| formula | symmetry | system | method | remark | result |
|---|---|---|---|---|---|
| ZnHfO3 | R3c | - | r²SCAN | - | ε_s 27.9 |
| Pb4CdSe2Te3 | R3m | - | PBEsol | - | lowest Γ-point phonon frequency excluding acoustic modes (imaginary reported as negative) 33.23 1/cm |
| ZrVAs | Fmmm, No. 69 | - | r2SCAN+D3(BJ)-ATM | - | calculated VBM–CBM gap 0.00 eV |
| Na3HF2 | Immm, No. 71 | under uniaxial strain of -1.6% in the [001] direction | r²SCAN | - | lowest Γ-point phonon frequency excluding acoustic modes (imaginary reported as negative) 163.4 1/cm; direction-averaged optical dielectric constant 2.091; static refractive index n(0) averaged over directions 1.446 |
| Hf2NbRu2Cu | P4mm | - | r²SCAN | - | phonon-induced electrical resistivity parallel to the basal plane at 300 K 26.56 μΩ cm; c-axis electron-phonon resistivity at 300 K 52.10 μΩ cm; e-ph coupling constant 0.278; electronic mean free path ℓ at 300 K 14.93 nm |
| MgLiAgTiSe4 | I-4, No. 82 | - | r²SCAN | - | direction-averaged optical dielectric constant 6.153; static refractive index n(0) averaged over directions 2.481 |
| Cd2HgZn3Te6 | P3m1 | - | mTASK | - | electron effective mass m* 0.12 mₑ |
| Y3PtZn2 | P4/mmm, No. 123 | - | PBEsol | - | mean atomic volume 21.3 Å³/atom |
| ordered In0.25Ga0.75P0.75As0.25 | R3m, No. 160 | - | TM | doubtful: it includes the strain energy of another functional's geometry | formation energy -0.26 eV atom⁻¹ |
| KSr2Ca3 | P4/mmm | - | PET-MAD-S 1.6 (machine-learned potential) | - | B_0 11 GPa |
| ordered Ba0.25Ca0.75Se | Cmmm, No. 65 | - | PBEsol | - | lowest Γ-point phonon frequency excluding acoustic modes (imaginary reported as negative) 67.55 1/cm; direction-averaged optical dielectric constant 5.836; static refractive index n(0) averaged over directions 2.416 |
| TaNbO2Br4I2 | Cm | -0.8% uniaxial strain along [001] | rVV10 | - | lowest Γ-point phonon frequency excluding acoustic modes (imaginary reported as negative) -91.05 1/cm |
| digallium pentatelluride | Cmc21, No. 36 | - | HSE06+D3(BJ) | - | formation energy -0.27 eV atom⁻¹ |
| Ba2Bi2O2Te3 | C2/m, No. 12 | - | MACE-MPA-0 (machine-learned potential) | - | lowest Γ-point phonon frequency excluding acoustic modes (imaginary reported as negative) 44.56 1/cm |
| Mg3ZrTi2N6 | C2/m | - | r2SCAN+rVV10 | - | orientationally averaged effective hole mass (harmonic average) 0.443 mₑ |
| Ba2Zn3Ag | R-3m, No. 166 | - | SevenNet-l3i5 (machine-learned potential) | - | second-order elastic constant C44 14.20 GPa; isotropic Poisson ratio (VRH) 0.357; longitudinal sound velocity v_l (polycrystalline) 2.755 km s⁻¹; S-wave velocity of the polycrystalline material 1.299 km s⁻¹; elastic Debye temperature θ_D 146.9 K |